DFT results

NaTiVO₄ (Pnma) was studied in r²SCAN, where its magnetic moment equals 0.00 μB/atom.
Within learned potential, on a structure that it relaxed and DFT didn't, the (010) surface plane of WAl₃ (C2/m) (slab: large) is found to have a CO adsorption energy from a machine learning potential (structure relaxed with that potential, not DFT) of -0.78 eV.
Within r²SCAN+D4, the (011) surface plane of (C₁₆H₁₇ONTe)(C₁₆H₁₇O₂N) (P1) is found to have a specific surface energy of 0.07 J/m2.
Within r²SCAN+rVV10, Nb₉Sn₄C₆ (R-3m) is found to have a ΔHf of -0.52 eV atom⁻¹.
ordered Hf₀.₅Zr₀.₅O₂ (P-1) was studied in r²SCAN, where its shear elastic modulus equals 98 GPa and its Young's modulus E equals 251 GPa.
HfSnO₃ (R-3) was studied in r²SCAN, where its ΔHf equals -2.72 eV atom⁻¹.
Within r²SCAN, SmRuGe (I4/mmm) (elements: metals) is found to have a minimum anti-site pair energy of 3.24 eV.
Within r²SCAN, Y₃PdCu (R3) is found to have a volume per atom of 24.3 Å³ per atom.